Relaxed structures from a DFT study of the Al vacancy at the perfect basal screw dislocation in AlN (P63mc)

They can include metastable forms and reference structures, such as a clean host or a free molecule. Learned potentials proposed many of the starting structures, and made any amorphous part.

The defect in the dipole's cell (Al287N288, charge +1), relaxed in r2SCAN:
575
Lattice="16.2484 -14.9327 1.5532 16.1962 14.9327 -1.5536 0 0 12.4276" pbc="T T T"
N 22.73 7.163 -0.716
N 20.919 4.72 -0.466
Al 10.15 7.727 -0.546
Al 20.936 7.767 -0.53
N 20.942 9.662 -0.479
Al 11.946 5.259 -0.383
N 11.944 7.15 -0.412
N 17.331 7.179 -0.396
Al 15.536 7.762 -0.361
Al 11.961 10.218 -0.385
Al 17.335 10.254 -0.351
N 15.533 4.68 -0.311
Al 17.318 5.29 -0.348
N 15.545 9.654 -0.331
N 17.338 12.148 -0.265
N 11.924 2.177 -0.191
N 17.3 2.192 -0.223
Al 15.51 2.785 -0.19
Al 15.549 12.736 -0.207
Al 25.543 0.229 0.004
Al 17.313 0.297 -0.019
Al 30.93 0.3 -0.015
N 15.546 -0.308 0.054
Al 11.954 0.276 0.124
N 3.779 2.203 0.204
Al 29.072 2.792 0.242
N 11.96 -2.81 0.329
Al 21.029 -2.168 0.317
N 10.199 -0.317 0.328
N 25.422 2.145 0.403
Al 10.175 -2.202 0.481
Al 7.44 2.785 0.533
N 10.158 -5.28 0.603
N 7.438 4.68 0.604
Al 25.444 5.266 0.592
Al 22.783 -4.656 0.705
N 22.795 -2.745 0.725
Al 23.658 2.769 0.805
Al 23.643 7.761 0.822
Al 6.537 -4.673 0.905
N 6.524 -2.776 0.948
N 23.654 4.671 0.852
N 26.419 -5.321 1.023
Al 9.225 5.254 0.973
N 9.218 7.151 0.984
N 20.021 7.193 1.039
Al 20.008 5.311 1.089
Al 18.227 7.777 1.15
Al 20.03 10.254 1.098
Al 4.736 -2.198 1.174
Al 26.452 -2.23 1.233
N 9.178 2.176 1.226
N 19.985 2.214 1.19
N 12.847 4.669 1.191
N 18.222 4.697 1.204
Al 14.635 5.271 1.232
N 14.64 7.163 1.192
Al 12.846 7.746 1.15
N 12.856 9.636 1.173
N 18.235 9.667 1.191
Al 14.643 10.243 1.227
N 28.233 -2.825 1.294
Al 6.482 0.324 1.314
Al 12.831 2.776 1.348
Al 18.193 2.804 1.299
N 14.649 12.138 1.33
Al 18.233 12.74 1.298
N 4.724 -0.301 1.391
Al 20.007 0.328 1.398
N 14.619 2.182 1.381
N 18.252 -0.295 1.534
N 26.517 -0.347 1.489
N 31.809 -0.298 1.52
Al 1.141 0.304 1.505
Al 28.247 0.284 1.541
Al 14.64 0.283 1.593
N 14.669 -12.732 1.717
Al 18.247 -12.131 1.725
N 12.869 -0.315 1.691
N 14.657 -2.8 1.794
Al 18.27 -2.2 1.769
N 28.162 2.189 1.784
Al 4.684 2.809 1.799
N 12.865 -10.248 1.936
N 18.256 -10.231 1.856
Al 14.66 -9.656 1.87
Al 20.048 -9.636 1.943
N 14.652 -7.761 1.915
Al 18.255 -7.16 1.93
N 18.268 -5.261 1.899
Al 14.653 -4.696 1.894
N 20.074 -2.76 1.877
Al 12.863 -2.211 1.852
Al 9.221 0.262 1.876
Al 26.366 2.768 1.945
N 20.051 -7.74 2.025
Al 12.854 -7.183 1.983
N 12.861 -5.288 1.982
Al 20.063 -4.667 1.978
N 6.439 2.177 1.959
N 9.237 -2.784 2.08
N 26.361 4.665 2.108
Al 6.503 5.267 2.146
N 9.239 -7.769 2.155
Al 9.247 -4.684 2.172
Al 23.677 -7.175 2.278
N 23.695 -5.268 2.276
N 7.454 -5.271 2.43
Al 23.762 -2.23 2.374
N 23.971 -0.428 2.412
N 22.644 2.27 2.424
Al 22.729 5.27 2.424
N 22.728 7.167 2.394
Al 7.457 -2.192 2.491
Al 25.509 -4.731 2.564
Al 22.519 0.46 2.614
N 10.155 4.668 2.567
N 20.915 4.728 2.638
Al 10.148 7.725 2.556
Al 20.935 7.772 2.578
N 20.942 9.665 2.629
N 25.529 -2.861 2.723
N 3.826 -2.784 2.728
N 7.507 -0.299 2.712
Al 20.863 2.857 2.702
Al 11.946 5.259 2.723
N 11.943 7.151 2.695
N 17.329 7.179 2.71
Al 15.534 7.764 2.745
Al 11.949 10.222 2.721
Al 10.149 2.781 2.768
N 15.533 4.679 2.795
Al 17.317 5.288 2.756
N 15.54 9.657 2.776
Al 17.331 10.257 2.756
N 17.328 12.152 2.844
Al 29.108 -2.209 2.882
N 11.925 2.176 2.916
N 17.306 2.192 2.877
Al 15.514 2.783 2.913
Al 15.535 12.738 2.901
N 2.035 -0.294 3.032
N 20.911 -0.279 3.039
Al 3.814 0.313 2.998
N 29.123 -0.311 3.086
Al 25.528 0.246 3.059
Al 17.327 0.295 3.075
Al 30.895 0.295 3.091
N 15.554 -0.307 3.155
Al 11.956 0.275 3.232
N 17.353 -12.73 3.258
Al 15.564 -12.14 3.285
N 17.356 -2.786 3.333
Al 15.558 -2.206 3.324
N 3.779 2.205 3.313
Al 29.064 2.783 3.347
N 15.561 -10.243 3.411
Al 17.353 -9.647 3.417
N 15.56 -5.277 3.449
Al 17.352 -4.684 3.437
N 11.961 -2.81 3.436
Al 20.997 -2.203 3.448
N 10.2 -0.317 3.437
N 20.955 -10.225 3.498
Al 11.958 -9.666 3.513
N 11.946 -7.769 3.546
N 17.351 -7.751 3.475
Al 15.553 -7.173 3.467
Al 11.956 -4.702 3.542
N 25.412 2.164 3.496
Al 20.961 -7.163 3.596
N 20.974 -5.26 3.561
Al 10.176 -2.202 3.588
Al 7.44 2.79 3.642
Al 10.153 -7.176 3.693
N 10.159 -5.279 3.712
N 7.436 4.688 3.714
Al 25.444 5.262 3.695
N 22.752 -7.766 3.799
Al 22.772 -4.679 3.808
N 22.764 -2.777 3.882
Al 23.658 2.783 3.917
Al 23.642 7.759 3.931
Al 6.537 -4.674 4.012
N 23.645 4.67 3.966
N 26.411 -5.323 4.13
N 6.525 -2.777 4.056
Al 9.228 5.251 4.08
N 9.221 7.148 4.091
N 20.021 7.195 4.147
Al 20.004 5.315 4.195
Al 20.03 10.253 4.204
Al 4.737 -2.199 4.28
Al 26.417 -2.23 4.335
N 9.178 2.181 4.333
N 19.976 2.217 4.298
N 12.847 4.669 4.297
N 18.22 4.698 4.311
Al 14.634 5.271 4.338
N 14.638 7.165 4.298
Al 12.844 7.749 4.256
Al 18.226 7.777 4.255
N 12.849 9.642 4.279
N 18.235 9.667 4.295
Al 14.638 10.246 4.334
N 28.205 -2.818 4.406
Al 6.483 0.326 4.419
Al 18.185 2.806 4.406
N 14.63 12.144 4.439
Al 18.234 12.74 4.402
N 4.727 -0.302 4.497
Al 19.965 0.329 4.548
N 14.622 2.181 4.486
Al 12.833 2.776 4.454
N 26.442 -0.336 4.61
N 31.779 -0.297 4.63
Al 1.122 0.301 4.613
N 18.221 -0.298 4.652
Al 14.647 0.282 4.698
Al 28.196 0.28 4.653
N 14.66 -12.737 4.824
Al 18.244 -12.134 4.835
N 12.873 -0.314 4.798
N 14.66 -2.799 4.899
Al 18.248 -2.201 4.879
N 28.147 2.184 4.889
Al 4.685 2.813 4.907
N 12.863 -10.254 5.045
N 18.254 -10.234 4.966
Al 14.658 -9.66 4.978
Al 20.045 -9.641 5.049
N 14.652 -7.763 5.022
Al 18.247 -7.166 5.037
N 18.251 -5.269 5.006
Al 14.654 -4.696 5.001
N 20.04 -2.784 4.995
Al 12.865 -2.211 4.959
Al 9.221 0.264 4.983
Al 26.358 2.767 5.043
N 20.044 -7.747 5.13
Al 12.854 -7.183 5.092
N 12.862 -5.289 5.09
Al 20.041 -4.684 5.082
N 6.439 2.18 5.066
N 9.237 -2.786 5.188
N 26.353 4.661 5.217
N 9.236 -7.773 5.261
Al 9.247 -4.686 5.281
Al 6.505 5.277 5.259
Al 23.679 -7.195 5.375
N 23.692 -5.298 5.376
N 7.453 -5.273 5.539
Al 23.733 -2.242 5.513
N 22.632 2.229 5.539
Al 22.722 5.261 5.539
N 22.729 7.157 5.507
Al 7.457 -2.191 5.597
Al 25.5 -4.74 5.668
N 10.154 4.674 5.678
N 20.912 4.725 5.742
Al 10.149 7.724 5.66
Al 20.935 7.767 5.688
N 20.942 9.661 5.737
N 25.503 -2.869 5.839
N 3.826 -2.785 5.833
N 7.508 -0.298 5.818
Al 20.854 2.859 5.806
Al 11.947 5.259 5.829
N 11.942 7.151 5.8
N 17.329 7.179 5.816
Al 15.534 7.764 5.85
Al 11.947 10.23 5.828
N 23.908 -0.483 5.906
Al 10.148 2.784 5.877
N 15.533 4.68 5.901
Al 17.317 5.289 5.863
N 15.543 9.656 5.877
Al 17.333 10.255 5.861
N 17.332 12.149 5.946
Al 29.082 -2.205 5.993
Al 22.482 0.453 5.971
N 11.925 2.178 6.022
N 17.304 2.193 5.987
Al 15.512 2.784 6.021
Al 15.542 12.737 6.001
N 2.035 -0.294 6.131
N 20.857 -0.303 6.148
Al 3.813 0.314 6.1
N 29.06 -0.307 6.213
Al 17.324 0.297 6.196
Al 25.504 0.257 6.225
Al 30.859 0.29 6.205
N 15.552 -0.306 6.27
Al 11.956 0.277 6.337
N 17.344 -12.733 6.366
Al 15.553 -12.147 6.394
Al 15.552 -2.206 6.435
N 3.778 2.207 6.418
N 15.557 -10.248 6.52
Al 17.349 -9.65 6.525
Al 17.348 -4.685 6.549
N 11.96 -2.811 6.543
N 17.351 -2.785 6.451
N 10.2 -0.315 6.542
Al 29.047 2.77 6.459
N 20.957 -10.218 6.607
Al 11.954 -9.672 6.621
N 17.349 -7.753 6.585
Al 15.55 -7.174 6.575
N 15.557 -5.278 6.559
Al 11.955 -4.704 6.649
Al 20.95 -2.21 6.553
N 25.413 2.165 6.603
N 11.944 -7.774 6.654
Al 20.941 -7.179 6.705
N 20.936 -5.281 6.671
Al 10.176 -2.201 6.694
Al 7.44 2.792 6.748
Al 10.149 -7.186 6.803
N 10.157 -5.286 6.82
N 7.437 4.691 6.82
Al 25.437 5.237 6.811
N 22.752 -7.742 6.916
Al 22.724 -4.758 6.874
N 22.699 -2.866 6.961
Al 23.659 2.727 7.025
Al 23.642 7.766 7.036
Al 6.536 -4.672 7.118
N 23.624 4.616 7.089
N 26.408 -5.319 7.238
N 6.524 -2.775 7.161
Al 9.225 5.262 7.187
N 9.214 7.17 7.199
Al 20.007 5.3 7.309
N 20.022 7.184 7.257
Al 20.03 10.255 7.31
Al 4.737 -2.197 7.385
N 9.177 2.181 7.439
N 19.974 2.223 7.401
N 12.847 4.67 7.404
N 18.219 4.699 7.419
Al 14.635 5.271 7.445
N 14.64 7.165 7.404
Al 12.847 7.747 7.359
Al 18.227 7.773 7.363
N 12.856 9.639 7.377
N 18.237 9.664 7.4
Al 14.647 10.242 7.438
N 28.176 -2.802 7.523
Al 26.383 -2.207 7.45
Al 6.483 0.327 7.524
Al 18.182 2.809 7.514
N 14.652 12.136 7.538
Al 18.235 12.741 7.506
N 4.726 -0.3 7.601
N 14.62 2.183 7.594
Al 12.831 2.778 7.562
N 31.792 -0.299 7.717
Al 1.129 0.302 7.71
Al 19.994 0.347 7.664
N 18.242 -0.291 7.78
N 26.305 -0.323 7.849
Al 14.64 0.284 7.806
Al 28.138 0.271 7.814
N 14.645 -12.742 7.933
Al 18.243 -12.134 7.94
N 12.868 -0.314 7.905
N 14.655 -2.799 8.008
Al 18.241 -2.194 7.996
N 28.131 2.174 8.01
Al 4.685 2.813 8.013
N 18.253 -10.235 8.072
Al 14.651 -9.663 8.085
N 14.648 -7.766 8.129
Al 18.246 -7.163 8.146
N 18.254 -5.264 8.118
Al 14.651 -4.696 8.109
N 20.04 -2.756 8.126
Al 12.862 -2.211 8.066
Al 9.221 0.265 8.089
N 12.856 -10.264 8.154
Al 20.042 -9.642 8.161
N 20.041 -7.749 8.246
Al 12.851 -7.185 8.198
N 12.86 -5.29 8.197
Al 20.042 -4.672 8.208
N 6.439 2.18 8.17
Al 26.34 2.732 8.174
N 9.237 -2.783 8.293
N 26.348 4.638 8.331
N 9.228 -7.792 8.372
Al 9.247 -4.682 8.386
Al 6.505 5.278 8.363
Al 23.677 -7.162 8.496
N 23.686 -5.202 8.502
Al 23.678 -2.698 8.529
N 7.454 -5.27 8.643
Al 22.715 5.284 8.64
N 22.724 7.17 8.605
Al 7.456 -2.19 8.703
Al 25.538 -4.756 8.794
N 22.548 2.001 8.757
N 10.155 4.675 8.78
Al 10.153 7.727 8.777
Al 20.931 7.775 8.792
N 20.941 9.666 8.843
N 3.827 -2.783 8.938
N 7.506 -0.297 8.924
Al 20.839 2.803 8.945
N 20.925 4.687 8.85
Al 11.947 5.261 8.936
N 11.945 7.153 8.907
N 17.33 7.178 8.923
Al 11.972 10.213 8.939
N 25.476 -2.839 8.955
Al 10.148 2.785 8.982
N 15.532 4.681 9.009
Al 17.317 5.29 8.972
Al 15.536 7.762 8.958
N 15.545 9.653 8.985
Al 17.336 10.254 8.968
Al 29.115 -2.208 9.092
N 11.924 2.179 9.129
N 17.304 2.198 9.098
Al 15.51 2.786 9.129
N 17.339 12.148 9.053
Al 15.55 12.736 9.108
N 2.036 -0.294 9.234
N 20.969 -0.184 9.23
Al 3.814 0.314 9.206
N 29.135 -0.313 9.284
Al 17.312 0.303 9.3
Al 30.903 0.296 9.29
N 15.545 -0.305 9.374
Al 11.954 0.277 9.445
N 22.389 0.516 9.384
N 17.345 -12.732 9.471
Al 15.555 -12.142 9.494
Al 15.549 -2.206 9.544
N 3.778 2.205 9.523
N 15.558 -10.245 9.624
Al 17.35 -9.647 9.631
N 11.959 -2.81 9.65
N 17.345 -2.787 9.559
N 10.199 -0.315 9.649
Al 25.441 0.239 9.635
Al 29.06 2.79 9.557
N 20.958 -10.219 9.715
Al 11.946 -9.675 9.726
N 17.349 -7.75 9.694
Al 15.549 -7.174 9.681
N 15.555 -5.279 9.665
Al 17.345 -4.684 9.658
Al 20.996 -2.167 9.654
N 25.368 2.141 9.74
N 11.939 -7.776 9.758
Al 20.948 -7.171 9.815
N 20.956 -5.269 9.783
Al 11.954 -4.703 9.755
Al 10.175 -2.2 9.801
Al 10.147 -7.182 9.906
N 10.156 -5.284 9.923
Al 7.439 2.79 9.853
N 7.437 4.689 9.924
Al 25.44 5.261 9.907
N 22.754 -7.742 10.015
Al 22.733 -4.725 10.08
N 22.735 -2.792 10.08
Al 23.614 2.787 10.145
N 23.64 4.668 10.148
Al 23.641 7.763 10.143
Al 6.537 -4.671 10.225
N 26.424 -5.314 10.349
N 6.524 -2.775 10.268
Al 9.227 5.254 10.295
N 9.224 7.152 10.306
Al 20.012 5.298 10.414
N 20.024 7.183 10.357
Al 20.03 10.255 10.419
Al 4.736 -2.198 10.493
N 9.177 2.181 10.545
N 19.962 2.22 10.539
N 12.847 4.67 10.511
N 18.22 4.701 10.526
N 14.643 7.162 10.512
Al 12.849 7.742 10.472
Al 18.229 7.772 10.47
N 12.864 9.63 10.493
N 18.237 9.663 10.509
Al 14.651 10.241 10.547
N 28.24 -2.836 10.616
Al 26.479 -2.218 10.58
Al 6.483 0.326 10.632
Al 18.178 2.814 10.631
Al 14.635 5.27 10.553
N 14.664 12.134 10.647
Al 18.236 12.74 10.616
N 4.725 -0.301 10.708
N 14.62 2.183 10.702
Al 12.83 2.778 10.669
N 31.804 -0.296 10.823
Al 1.139 0.304 10.817
Al 19.942 0.349 10.781
N 26.624 -0.355 10.888
N 18.218 -0.301 10.87
Al 14.639 0.284 10.914
Al 28.307 0.301 10.885
N 14.655 -12.736 11.036
Al 18.245 -12.131 11.044
N 12.868 -0.314 11.012
N 14.655 -2.8 11.116
Al 18.252 -2.204 11.098
N 28.161 2.2 11.108
Al 4.684 2.809 11.119
N 18.255 -10.232 11.177
Al 14.656 -9.657 11.189
N 14.649 -7.762 11.236
N 18.259 -5.261 11.223
Al 14.651 -4.696 11.216
N 20.056 -2.753 11.206
Al 12.862 -2.211 11.174
Al 9.22 0.264 11.197
N 12.861 -10.251 11.254
Al 20.046 -9.638 11.269
Al 12.851 -7.185 11.303
Al 18.251 -7.161 11.254
N 12.859 -5.29 11.302
Al 20.047 -4.662 11.311
N 6.439 2.178 11.276
Al 26.358 2.766 11.285
N 20.047 -7.743 11.354
N 9.237 -2.784 11.4
N 24.126 -0.393 11.359
Al 22.563 0.474 11.37
N 26.352 4.66 11.428
N 9.235 -7.774 11.475
Al 9.246 -4.684 11.492
Al 6.504 5.269 11.472
Al 23.683 -7.183 11.61
N 23.703 -5.279 11.608
Al 23.797 -2.2 11.646
N 7.453 -5.271 11.75
N 22.677 2.287 11.738
Al 22.729 5.263 11.746
Al 7.456 -2.191 11.811
Al 25.514 -4.728 11.895
N 10.155 4.669 11.889
N 25.538 -2.855 12.048
N 3.828 -2.784 12.047
N 7.506 -0.298 12.031
Al 20.894 2.841 12.035
Al 10.148 2.782 12.09
Al 29.128 -2.207 12.203
N 2.037 -0.294 12.345
N 21.017 -0.241 12.294
Al 3.815 0.312 12.315
N 29.176 -0.31 12.411
N 17.351 -12.73 12.577
Al 15.562 -12.138 12.6
Al 15.554 -2.208 12.649
N 15.561 -10.241 12.729
Al 17.352 -9.645 12.737
N 17.353 -2.787 12.663
N 20.957 -10.225 12.82
Al 11.954 -9.669 12.832
N 17.351 -7.748 12.799
Al 15.552 -7.172 12.788
N 15.559 -5.277 12.772
Al 17.35 -4.684 12.765
N 11.943 -7.771 12.866
Al 20.966 -7.156 12.92
N 20.986 -5.249 12.878
Al 11.955 -4.702 12.862
Al 10.151 -7.177 13.013
N 22.755 -7.764 13.125
